Zr2RuGe2 (P4/mbm), neutral Zr-on-Ru antisite, 30-atom cell / r²SCAN+rVV10 / density of states within about 0.4 eV of the Fermi level 0.484 states/eV per atom
La2Cu4Ga3Sn (C222), Au substituting for Ga (5-fold site), 1 in 9 / HISS / density of states within about 0.4 eV of the Fermi level 0.394 states/eV per atom
tetragonal Hf<sub>2</sub>ZrPd<sub>9</sub> (P4/mmm), neutral V<sub>Pd</sub> center (site 4 of 4), 24-atom cell / HSE06 (remark: doubtful: the average over energy may be far from the value at the Fermi level itself, and can even change the other way) / density of states within about 0.4 eV of the Fermi level 0.334 states/eV per atom
orthorhombic MoRu<sub>3</sub>Al<sub>2</sub> (Cmmm) / rev-vdW-DF2 / density of states within about 0.4 eV of the Fermi level 0.397 states/eV per atom
bcc tantalum, Re<sub>Ta</sub> center, 1 in 32 / HSE06 / density of states within about 0.4 eV of the Fermi level 1.010 states/eV per atom
tetragonal Hf<sub>4</sub>NbC<sub>5</sub> (I4/m) / PBEsol / density of states within about 0.4 eV of the Fermi level 0.215 states/eV per atom
trigonal IrAl<sub>6</sub>Si<sub>2</sub> (P31m), Ag<sub>Ir</sub> center, 1 in 6 / HSE06 (remark: doubtful) / density of states within about 0.4 eV of the Fermi level 0.225 states/eV per atom
Ti2NbRu6Al3 (C2/m) / r²SCAN+D3(BJ)-ATM+SOC / density of states within about 0.4 eV of the Fermi level 0.668 states/eV per atom
cubic Ba<sub>2</sub>WInO<sub>6</sub> (Fm-3m) / PBEsol / density of states within about 0.4 eV of the Fermi level 0.572 states/eV per atom
trigonal LaPt<sub>3</sub>PdB (P-31m), neutral Pt<sub>B</sub> center, 36-atom cell / PBEsol / density of states within about 0.4 eV of the Fermi level 0.411 states/eV per atom
vanadium aluminum carbide MAX phase (P6<sub>3</sub>/mmc) / HISS / density of states within about 0.4 eV of the Fermi level 0.422 states/eV per atom
VMo2 (I4/mmm) / WC / density of states within about 0.4 eV of the Fermi level 0.592 states/eV per atom
A15 niobium-germanium, Mg<sub>Nb</sub> center, 4.17% Mg / r2SCAN / density of states within about 0.4 eV of the Fermi level 0.864 states/eV per atom
orthorhombic YRhAuAg (Pmmm) / HSEsol (remark: doubtful) / density of states within about 0.4 eV of the Fermi level 0.148 states/eV per atom
LaFe2PN (Cmcm), As substituting for P, 1 in 6 / PBEsol (remark: doubtful) / density of states within about 0.4 eV of the Fermi level 0.751 states/eV per atom / spin polarisation near the Fermi level -0.17 % / largest spin moment on one atom 1.162 μB
rhombohedral BaSrZnAl (R3m) / v2-sregTM / density of states within about 0.4 eV of the Fermi level 0.974 states/eV per atom